## a-SiO₂ with a surface OH coverage of 4.1 per nm², HfCl4 adsorbed on a full inhibitor layer of phenol (bound by phenol + OH* → C6H5O* + H2O; 4.1 per nm²), less one molecule per cell,, supercell area of 1.45 nm²
transition-state theory on ωB97M-V//r2SCAN+rVV10 results
remark: not checked against measurements; one patch of a glass that a learned potential made; the slab has a lower form; with estimated vibrations
Arrhenius desorption activation energy of the intact molecule at 250 °C: 0.58 eV
log10 of the rate coefficient for molecular desorption in s⁻¹ at 150 °C: 9.5
log10 of the rate coefficient for molecular desorption in s⁻¹ at 250 °C: 10.9
log10 of the rate coefficient for molecular desorption in s⁻¹ at 350 °C: 11.8

## clean (100) surface of TiN, reaction Ru(cymene)(chd) → Ru(chd)* + cymene* (Ru(cymene)(chd) = (1,3-cyclohexadiene)(p-cymene)ruthenium) at a full inhibitor layer of butanethiol (bound by BuSH → C4H9S* + ½ H2; 5.6 per nm²), 1.78 nm² supercell, gas pressure 10 Pa
transition-state theory on optB88-vdW//r2SCAN+rVV10 results
remark: not checked against measurements; a structure isn't fully relaxed; a surface atom is drawn up, over an unknown barrier; from a constrained structure, not a true saddle; its electronic state is in doubt; the reference layer relaxed to a lower form; the top may be a constrained point on the way into the layer; with estimated vibrations
log10 of the rate constant from the adsorbed state in s⁻¹ at 250 °C: -70.2

## a-HfO₂ with a surface OH coverage of 6.7 per nm², Hf(NO3)4 adsorbed on a full inhibitor layer of butanethiol (bound by BuSH + OH* → C4H9S* + H2O; 3.3 per nm²), supercell area of 1.19 nm²
r2SCAN+rVV10 results
remark: not checked against measurements; includes a rearrangement of the surface; one patch of a glass that a learned potential made
E_ads of the molecule (negative = bound): -1.41 eV

## hydroxylated m-ZrO₂(-111) slab carrying 4.5 bridging OH per nm², reaction Ru(acac)2(CO)2 → Ru(acac)2(CO)* + CO (Ru(acac)2(CO)2 = bis(acetylacetonato)dicarbonylruthenium), supercell area of 1.33 nm²
r2SCAN+rVV10 results
newly formed Ru-O bond length in the product: 2.11 Å

## bare Cu(111) surface, reaction Ru(chd)(CO)3 → Ru(chd)(CO)2* + CO* (Ru(chd)(CO)3 = tricarbonyl(1,3-cyclohexadiene)ruthenium) at a full inhibitor layer of pyridine (bound by pyridine → C5H4N* + ½ H2; 4.7 per nm²), less one molecule per cell,, supercell area of 1.48 nm²
rev-vdW-DF2//r2SCAN+rVV10 results
remark: not checked against measurements; the inhibitors move aside, over an unknown barrier
reaction energy to the adsorbed products, relative to the separated reactants: 1.27 eV

## wurtzite-phase ZnO(0001) hydroxylated to a coverage of 5.6 bridge-bonded OH per nm², reaction [C4H9S]* + Ru(EtCp)2 → EtCp* + [C4H9S]Ru(EtCp) (Ru(EtCp)2 = bis(ethylcyclopentadienyl)ruthenium) at a full inhibitor layer of butanethiol (bound by BuSH + OH* → C4H9S* + H2O; 5.5 per nm²), 1.44 nm² supercell, gas pressure 10 Pa
transition-state theory on r2SCAN+rVV10 results
remark: not checked against measurements; from a constrained structure, not a true saddle; the polar slab has an unscreened field; with estimated vibrations
k_B T² d ln k/dT for the reaction from the adsorbed state at 250 °C: 8.49 eV
log10 of the pre-exponential factor for the reaction from the adsorbed state in s⁻¹ at 250 °C: 13.6
log10 of the rate constant from the adsorbed state in s⁻¹ at 250 °C: -68.2
log10 of the reaction probability per impingement at T = 250 °C: -82.8

## bare Ru(0001) surface, reaction C11H19O2* + H2O → Hthd + OH* at a full inhibitor layer of 2,2,6,6-tetramethyl-3,5-heptanedione (enol) (bound by Hthd → C11H19O2* + ½ H2; 1.9 per nm²), 1.57 nm² supercell, gas pressure 10 Pa
transition-state theory on rev-vdW-DF2//r2SCAN+rVV10 results
remark: r2SCAN+rVV10 missed its lab check on layers' densities and losses; the loss may only thin the layer; the reference surface relaxed to a lower form
log10 of the net rate per site in s⁻¹ at 150 °C, ignoring competing reactions: 3.5
log10 of the net rate per site in s⁻¹ at 250 °C, ignoring competing reactions: 4.6
log10 of the net rate per site in s⁻¹ at 350 °C, ignoring competing reactions: 4.6
log10 of the net rate per site in s⁻¹ at 450 °C, ignoring competing reactions: 4.5

## hexagonal La₂O₃(0001) surface with a hydroxyl density of 10.0 OH/nm², tetrakis(dimethylamido)hafnium adsorbed on a full inhibitor layer of butanethiol (bound by BuSH + OH* → C4H9S* + H2O; 5.8 per nm²), supercell area of 1.20 nm²
r2SCAN+rVV10 results
remark: the slab has a lower form; the surface has many forms, and lower ones may exist
closest approach of the molecule's N to any inhibitor H atom: 2.54 Å
h(Hf) of the precursor above the uppermost heavy atom of the unperturbed layer: 3.3 Å
net Bader charge of the adsorbed molecule: 0.01 e

## bare W(110) surface, reaction [C3H4F3S]* + MoCl5 → Cl* + [C3H4F3S]MoCl4* at a full inhibitor layer of CF3C2H4SH (bound by CF3C2H4SH → C3H4SF3* + ½ H2; 6.1 per nm²), less one molecule per cell,, 1.48 nm² supercell, gas pressure 10 Pa
transition-state theory on rev-vdW-DF2//r2SCAN+rVV10 results
remark: not checked against measurements; from a constrained structure, not a true saddle; the reference layer relaxed to a lower form; the top may be a constrained point on the way into the layer; with estimated vibrations
k_B T² d ln k/dT for the reaction from the adsorbed state at 400 °C: 1.42 eV
log10 of the rate constant from the adsorbed state in s⁻¹ at 400 °C: 1.1
log10 of the rate constant of the reverse reaction in s⁻¹ at 400 °C: -16.2
log10 of the reaction probability per impingement at T = 400 °C: -13.6

## a-MoO₃ surface (4.1 OH nm⁻²) representing the native oxide of molybdenum, reaction RuCp2 → C10H9Ru* + H* (by C-H scission, and then H2O leaves to the gas, taking the surface's OH with it; RuCp2 = bis(cyclopentadienyl)ruthenium), supercell area of 1.46 nm²
HSE06-D3(BJ)//r2SCAN+rVV10 results
remark: r2SCAN+rVV10 missed its lab check on barriers; a lower path may exist; a spin crossing wasn't calculated; a structure isn't fully relaxed; an electron probably moves on adsorption; from a constrained structure, not a true saddle; its electronic state is in doubt; one patch of a glass that a learned potential made; the adsorbed molecule is an ion; the path was followed in a higher electronic state
E_a from the adsorbed state: 1.86 eV

## bare Mo(110), reaction AlCl3 → AlCl* + Cl* + Cl*, 1.12 nm² cell, gas at 10 Pa
transition-state theory on optB88-vdW//r2SCAN+rVV10 results
remark: r2SCAN+rVV10 missed its lab check on sticking probabilities; an upper limit; no saddle was found
log10 of the net rate per site in s⁻¹ at 150 °C, ignoring competing reactions: 4.3
log10 of the net rate per site in s⁻¹ at 250 °C, ignoring competing reactions: 4.3
log10 of the net rate per site in s⁻¹ at 350 °C, ignoring competing reactions: 4.3
log10 of the net rate per site in s⁻¹ at 450 °C, ignoring competing reactions: 4.2

## bare W(110) versus β-Si3N4(0001) with 6.0 Si-H and 6.0 NH per nm², initial uptake of tetrakis(dimethylamido)hafnium with no inhibitor, 10 Pa precursor partial pressure
transition-state theory on r2SCAN+rVV10 (no better than guessing on published processes) results
remark: this method missed its lab check on sticking probabilities; first steps on ideal surfaces, not a film's selectivity; this approach missed its lab check on selectivity; uptake on W(110) may be too high
log10(r(W(110))/r(H-terminated Si₃N₄)) at 150 °C: 14.8
log10(r(W(110))/r(H-terminated Si₃N₄)) at 250 °C: 14.1
log10(r(W(110))/r(H-terminated Si₃N₄)) at 350 °C: 13.5